Simulation summary

We ran PET-OMat-S (machine-learned potential) on IrCoNi2Al4 in Pmmm and found that its incompressibility is 175 GPa.
When Cu₃Sn in Fm-3m (on the lattice of Ni3Sn) is calculated with DFT-PBEsol, the average nearest-neighbor distance is 2.531 angstrom and the average nearest-neighbor distance at the 8-coordinate Cu site is 2.531 angstrom.
When SeICl in R-3 is calculated with RPBE+D3, the calculated smallest direct gap is 1.233 eV.
We ran PET-OMat-S (machine-learned potential) on ordered In₀.₇₅Ga₀.₂₅P in P-43m (-1% biaxial strain in the (001) plane) and found that its volume is 24.7 Å³/atom.
When AlB2-type LuB₂ in P6/mmm is calculated with DFT-r2SCAN (remark: without LO-TO splitting), the maximum zone-center phonon frequency (no LO-TO splitting) is 691 cm-1.
We ran DFT-PBE on Zn₂GeSiN₄ in P2₁ (-3% uniaxial strain along [100], other dimensions held) and found that its average nearest-neighbor distance is 1.840 angstrom, its smallest first-neighbour distance of germanium is 1.847 angstrom and its longest Ge–X distance (X = first-shell neighbor) is 1.861 angstrom.
When VWO₅ in Pmc2₁ is calculated with DFT-PBEsol, the mass density is 4.796 g/cm^3, the average nearest-neighbor distance is 1.778 angstrom, the cell parameter a is 3.443 angstrom, the b-axis lattice constant is 5.454 angstrom, the unit-cell edge length c is 11.61 angstrom and the average nearest-neighbor distance at the 5-coordinate V site is 1.836 angstrom.
When Au₃Sn in P-6m2 is calculated with DFT-r2SCAN, the electronic DOS in a window of about ±0.2 eV centered on the Fermi energy is 0.296 states/eV per atom and the average Fermi velocity is 12.09 10⁵ m/s.
We ran DFT-PBEsol on Au₂In₂SnSb in P-4m2 and found that its volume is 24.4 Å³/atom.
When CrMnO₄ in P2₁/m is calculated with MACE-MPA-0 (machine-learned potential) (remark: without LO-TO splitting), the maximum zone-center phonon frequency (no LO-TO splitting) is 558 cm-1.
When Pb₂HfZrO₆ in I4mm is calculated with MACE-MPA-0 (machine-learned potential), the volume is 14.9 Å³/atom.
We ran rev-vdW-DF2 on NbW₂MoTe₈ in P3m1 (at 4 GPa) and found that its volume is 23.7 Å³/atom.